Calculated properties

* NiF₂ (110) surface, reaction Ni* + 2 F* + 2 CH4(g) → Ni vacancy + Ni(CH3)2(g) + 2 HF(g) at a top Ni atom (originally bonded to 5 F), surface area of 1.20 nm² per cell: HSE06-D3(BJ)//r2SCAN+rVV10 (remark: r2SCAN+rVV10 missed its lab check on which materials etch; another spin state is close in energy) energy of the overall reaction per atom removed 7.79 eV